Simulation summary

At the r2SCAN meta-GGA level, CuAu2ZnGa in #11 shows a states at the Fermi level per eV per atom of its element (Cu 3d) of 0.073, a states at the Fermi level per eV per atom of its element (Au 5d) of 0.069, a states at the Fermi level per eV per atom of its element (Zn 3d) of 0.005, a states at the Fermi level per eV per atom of its element (Ga 4s) of 0.10 and a states at the Fermi level per eV per atom of its element (Ga 4p) of 0.31.
At the r2SCAN meta-GGA level, Ca3Ag2Ge in P-3m1 shows a states at the Fermi level per eV per atom of its element (Ca 3d) of 0.31, a states at the Fermi level per eV per atom of its element (Ag 4d) of 0.022, a states at the Fermi level per eV per atom of its element (Ge 4s) of 0.032 and a states at the Fermi level per eV per atom of its element (Ge 4p) of 0.23.
At the r2SCAN meta-GGA level, In5Ga6Sn in #12 shows a states at the Fermi level per eV per atom of its element (In 5s) of 0.12, a states at the Fermi level per eV per atom of its element (In 5p) of 0.23, a states at the Fermi level per eV per atom of its element (Ga 4s) of 0.11, a states at the Fermi level per eV per atom of its element (Ga 4p) of 0.29, a states at the Fermi level per eV per atom of its element (Sn 5s) of 0.087 and a states at the Fermi level per eV per atom of its element (Sn 5p) of 0.34.
At the r2SCAN meta-GGA level, SrIrAl9 in P63/mmc shows a states at the Fermi level per eV per atom of its element (Sr 4d) of 0.27, a states at the Fermi level per eV per atom of its element (Ir 5d) of 0.22 and a states at the Fermi level per eV per atom of its element (Al 3p) of 0.25.
According to r2SCAN+rVV10, Pb2SbAt in R-3m has a states at the Fermi level per eV per atom of its element (Pb 6s) of 0.00, a states at the Fermi level per eV per atom of its element (Pb 6p) of 0.010, a states at the Fermi level per eV per atom of its element (Sb 5s) of 0.005, a states at the Fermi level per eV per atom of its element (Sb 5p) of 0.001 and a states at the Fermi level per eV per atom of its element (At 6p) of 0.00.
At the r2SCAN meta-GGA level, UOs3B2 in #191 shows a states at the Fermi level per eV per atom of its element (U 6d) of 0.14, a states at the Fermi level per eV per atom of its element (U 5f) of 0.81, a states at the Fermi level per eV per atom of its element (Os 5d) of 0.41 and a states at the Fermi level per eV per atom of its element (B 2p) of 0.036.
At the r2SCAN meta-GGA level, CaRhCu in #74 shows a states at the Fermi level per eV per atom of its element (Ca 3d) of 0.23, a states at the Fermi level per eV per atom of its element (Rh 4d) of 0.98 and a states at the Fermi level per eV per atom of its element (Cu 3d) of 0.19.
At the r2SCAN meta-GGA level, Li3Pa3ZrSe8 in #166 shows a states at the Fermi level per eV per atom of its element (Pa 6d) of 0.60, a states at the Fermi level per eV per atom of its element (Pa 5f) of 1.34, a states at the Fermi level per eV per atom of its element (Zr 4d) of 0.83 and a states at the Fermi level per eV per atom of its element (Se 4p) of 0.058.
According to r2SCAN meta-GGA, Sc11Al2Ge8 in I4/mmm has a states at the Fermi level per eV per atom of its element (Sc 3d) of 0.91, a states at the Fermi level per eV per atom of its element (Al 3p) of 0.26, a states at the Fermi level per eV per atom of its element (Ge 4s) of 0.009 and a states at the Fermi level per eV per atom of its element (Ge 4p) of 0.12.
According to r2SCAN meta-GGA, Ba4SrPd2 in #46 has a states at the Fermi level per eV per atom of its element (Ba 5d) of 0.73, a states at the Fermi level per eV per atom of its element (Sr 4d) of 0.65 and a states at the Fermi level per eV per atom of its element (Pd 4d) of 0.061.
At the r2SCAN meta-GGA level, BaRhPt2In4 in #166 shows a states at the Fermi level per eV per atom of its element (Ba 5d) of 0.44, a states at the Fermi level per eV per atom of its element (Rh 4d) of 0.66, a states at the Fermi level per eV per atom of its element (Pt 5d) of 0.32, a states at the Fermi level per eV per atom of its element (In 5s) of 0.082 and a states at the Fermi level per eV per atom of its element (In 5p) of 0.36.
At the r2SCAN meta-GGA level, ZrPd4Sb in #65 shows a states at the Fermi level per eV per atom of its element (Zr 4d) of 0.76, a states at the Fermi level per eV per atom of its element (Pd 4d) of 0.16, a states at the Fermi level per eV per atom of its element (Sb 5s) of 0.054 and a states at the Fermi level per eV per atom of its element (Sb 5p) of 0.29.
At the r2SCAN meta-GGA level, Hf10Sn7 in #162 shows a states at the Fermi level per eV per atom of its element (Hf 5d) of 0.74, a states at the Fermi level per eV per atom of its element (Sn 5s) of 0.006 and a states at the Fermi level per eV per atom of its element (Sn 5p) of 0.10.
According to r2SCAN meta-GGA, NbPt5Al4 in Pmmm has a states at the Fermi level per eV per atom of its element (Nb 4d) of 1.17, a states at the Fermi level per eV per atom of its element (Pt 5d) of 0.28 and a states at the Fermi level per eV per atom of its element (Al 3p) of 0.21.
At the r2SCAN meta-GGA level, La6RhIr2N in #146 shows a states at the Fermi level per eV per atom of its element (La 5d) of 0.38, a states at the Fermi level per eV per atom of its element (La 4f) of 0.034, a states at the Fermi level per eV per atom of its element (Rh 4d) of 0.098, a states at the Fermi level per eV per atom of its element (Ir 5d) of 0.10 and a states at the Fermi level per eV per atom of its element (N 2p) of 0.052.
At the r2SCAN meta-GGA level, CaCu2In in #62 shows a states at the Fermi level per eV per atom of its element (Ca 3d) of 0.26, a states at the Fermi level per eV per atom of its element (Cu 3d) of 0.068, a states at the Fermi level per eV per atom of its element (In 5s) of 0.032 and a states at the Fermi level per eV per atom of its element (In 5p) of 0.48.
According to r2SCAN+U, MoO2 in Pnma has a states at the Fermi level per eV per atom of its element (Mo 4d) of 0.11 and a states at the Fermi level per eV per atom of its element (O 2p) of 0.036.
According to r2SCAN meta-GGA, Mg5Pd2Zn5 in #71 has a states at the Fermi level per eV per atom of its element (Pd 4d) of 0.090 and a states at the Fermi level per eV per atom of its element (Zn 3d) of 0.005.
At the r2SCAN meta-GGA level, SrLaPt8B2 in P6/mmm shows a states at the Fermi level per eV per atom of its element (Sr 4d) of 0.11, a states at the Fermi level per eV per atom of its element (La 5d) of 0.11, a states at the Fermi level per eV per atom of its element (La 4f) of 0.025, a states at the Fermi level per eV per atom of its element (Pt 5d) of 0.27 and a states at the Fermi level per eV per atom of its element (B 2p) of 0.13.
According to r2SCAN meta-GGA, Ni3AsSe in #26 has a states at the Fermi level per eV per atom of its element (Ni 3d) of 0.83, a states at the Fermi level per eV per atom of its element (As 4s) of 0.060, a states at the Fermi level per eV per atom of its element (As 4p) of 0.40 and a states at the Fermi level per eV per atom of its element (Se 4p) of 0.53.
According to r2SCAN meta-GGA, Mg3Rh4Si in R-3m has a states at the Fermi level per eV per atom of its element (Rh 4d) of 0.37 and a states at the Fermi level per eV per atom of its element (Si 3p) of 0.22.
At the r2SCAN meta-GGA level, Mo3Ir5 in Amm2 shows a states at the Fermi level per eV per atom of its element (Mo 4d) of 0.72 and a states at the Fermi level per eV per atom of its element (Ir 5d) of 0.46.
At the r2SCAN meta-GGA level, PdAu5Zn6 in #65 shows a states at the Fermi level per eV per atom of its element (Pd 4d) of 0.17, a states at the Fermi level per eV per atom of its element (Au 5d) of 0.058 and a states at the Fermi level per eV per atom of its element (Zn 3d) of 0.005.
At the r2SCAN meta-GGA level, Ta2Nb5 in #166 shows a states at the Fermi level per eV per atom of its element (Ta 5d) of 1.22 and a states at the Fermi level per eV per atom of its element (Nb 4d) of 1.14.
At the r2SCAN meta-GGA level, Ca2Cu3Si in #166 shows a states at the Fermi level per eV per atom of its element (Ca 3d) of 0.42, a states at the Fermi level per eV per atom of its element (Cu 3d) of 0.086 and a states at the Fermi level per eV per atom of its element (Si 3p) of 0.42.
According to r2SCAN meta-GGA, W2CoIr9 in #123 has a states at the Fermi level per eV per atom of its element (W 5d) of 0.29, a states at the Fermi level per eV per atom of its element (Co 3d) of 0.87 and a states at the Fermi level per eV per atom of its element (Ir 5d) of 0.41.
According to r2SCAN meta-GGA, CaScNi10 in Pmmm has a states at the Fermi level per eV per atom of its element (Ca 3d) of 0.15, a states at the Fermi level per eV per atom of its element (Sc 3d) of 0.27 and a states at the Fermi level per eV per atom of its element (Ni 3d) of 0.74.
According to r2SCAN meta-GGA, ZrFeCo2 in #166 has a states at the Fermi level per eV per atom of its element (Zr 4d) of 1.04, a states at the Fermi level per eV per atom of its element (Fe 3d) of 0.60 and a states at the Fermi level per eV per atom of its element (Co 3d) of 0.92.
According to r2SCAN meta-GGA, Pd6SnTe in #123 has a states at the Fermi level per eV per atom of its element (Pd 4d) of 0.49, a states at the Fermi level per eV per atom of its element (Sn 5s) of 0.068, a states at the Fermi level per eV per atom of its element (Sn 5p) of 0.35, a states at the Fermi level per eV per atom of its element (Te 5s) of 0.052 and a states at the Fermi level per eV per atom of its element (Te 5p) of 1.12.
According to r2SCAN+rVV10, La6Sn2GeTe3 in #12 has a states at the Fermi level per eV per atom of its element (Te 5s) of 0.001 and a states at the Fermi level per eV per atom of its element (Te 5p) of 0.045.
According to r2SCAN meta-GGA, Hf4MoIn3 in #123 has a states at the Fermi level per eV per atom of its element (Hf 5d) of 0.90, a states at the Fermi level per eV per atom of its element (Mo 4d) of 0.60, a states at the Fermi level per eV per atom of its element (In 5s) of 0.042 and a states at the Fermi level per eV per atom of its element (In 5p) of 0.25.
At the r2SCAN meta-GGA level, Nb5VSb2 in #115 shows a states at the Fermi level per eV per atom of its element (Nb 4d) of 0.39, a states at the Fermi level per eV per atom of its element (V 3d) of 0.80, a states at the Fermi level per eV per atom of its element (Sb 5s) of 0.005 and a states at the Fermi level per eV per atom of its element (Sb 5p) of 0.026.